DFT results

transition-state theory on rev-vdW-DF2//r2SCAN+rVV10 (no better than guessing on published processes) run on pristine TiN(100) against an amorphous SiO2 surface carrying 4.1 OH groups per nm², initial uptake of tricarbonyl(trimethylenemethane)ruthenium after the inhibitor butanal (100 Pa; a layer with a one-molecule gap in each cell wherever it stays), precursor at 10 Pa (remark: this method missed its lab check on sticking probabilities; first steps on ideal surfaces, not a film's selectivity; one patch of a glass that a learned potential made; the limits are for a further step that takes 1 s or no time; the reference surface relaxed to a lower form; the slab has a lower form; this approach missed its lab check on selectivity; uptake on TiN(100) is rough) finished: lower bound on log₁₀(r_TiN(100)/r_SiO2) at 250 °C = -19.0, lower bound on log₁₀(r_TiN(100)/r_SiO2) at 350 °C = -16.1, upper limit of lg(R_TiN(100)/R_SiO2) at T = 250 °C = -16.7, upper limit of lg(R_TiN(100)/R_SiO2) at T = 350 °C = -12.1